Simulation summary

Calculations on cleavage fracture on a (111) plane decorated with Mo_Al substitutional defects in Al (Fm-3m) (3.63 Mo per nm² or 1 per 4 primitive cells of the plane, neutral cell, cut between atomic planes 2.30 Å apart) with RPBE on rescaled r²SCAN geometries (remark: the same calculation in r2SCAN missed its lab check) yield a relaxed ΔW_sep per Mo atom (bulk-to-surface E_seg, negative if embrittling) of 0.48 eV and a relative change in relaxed W_sep vs. the pure crystal of 17.8 %. With r²SCAN on rescaled PBEsol geometries, we obtain for cleavage fracture on a (0001) plane decorated with Mo_Co substitutional defects in Co (P63/mmc) (4.78 Mo per nm² or 1 per 4 primitive cells of the plane, neutral cell, cut between atomic planes 1.98 Å apart) (remark: the same calculation in PBEsol missed its lab check) a relaxed ΔW_sep per Mo atom (bulk-to-surface E_seg, negative if embrittling) of 0.04 eV and a relative change in relaxed W_sep vs. the pure crystal of 0.7 %.